Calculated properties

Cs<sub>2</sub>F<sub>6</sub>NaTl (Fm-3m) by an optimally tuned hybrid (PBE-based) => optimally tuned short-range exact-exchange fraction 36.8 %, position variance ⟨r²⟩ − ⟨r⟩² of the tuning Wannier function 5.17 Å²
Li2ZrF6 (P-31m) by r2SCAN+rVV10 => mass density 3.75 g cm⁻³, ΔE vs. competing phases 7 meV per atom, cohesive energy per atom 5.34 eV/atom
BaF<sub>4</sub>Zn (I4/mcm) by DFT-PBE => mass density 4.49 g cm⁻³, ΔE vs. competing phases 59 meV per atom, cohesive energy per atom 4.31 eV/atom
Cu<sub>2</sub>PbS<sub>2</sub> (I4/mmm) by HSEsol => ΔH<sub>f</sub> -0.36 eV/atom
Ba3La2Cu4O10 (I4mm) by DFT-r2SCAN => mass density 6.52 g cm⁻³, ΔE vs. competing phases 15 meV per atom, cohesive energy per atom 5.27 eV/atom
AsCrTe<sub>3</sub> (P2<sub>1</sub>/m) by r2SCAN+rVV10 => ΔH<sub>f</sub> -0.24 eV/atom
LiS<sub>4</sub>Ti<sub>2</sub> (P-3m1) by DFT-r2SCAN => magnetic moment per atom 0.07 μB per atom
CrPV (Pnma) by DFT-PBE => magnetic moment per atom 0.00 μB per atom
Cl<sub>3</sub>EuLi (Pnma) by DFT-r2SCAN => mass density 3.95 g cm⁻³, ΔE vs. competing phases 1 meV per atom, cohesive energy per atom 4.01 eV/atom
RaAgO₂Br (#63) by DFT-HSE06 => calculated band gap E<sub>g</sub> 2.57 eV
CoF<sub>6</sub>K<sub>2</sub>Ni (P4/mmm) by DFT-PBE => magnetic moment per atom 0.00 μB per atom
Sc2NiIr5B2 (P4/mbm) by DFT-r2SCAN => ΔH<sub>f</sub> -0.63 eV/atom
K2NaNbO4 (P21/m) by DFT-r2SCAN => rigidity modulus 12 GPa, Young's modulus 34 GPa
CoCs<sub>2</sub>O<sub>3</sub> (C2/m) by r2SCAN+U => cell volume per atom 22.2 Å³ per atom
NaLiSnS3 (Cc) by DFT-r2SCAN => calculated band gap E<sub>g</sub> 2.53 eV
Cl<sub>6</sub>O<sub>4</sub>S<sub>5</sub> (C2) by PBE+D3 => ΔH<sub>f</sub> -0.48 eV/atom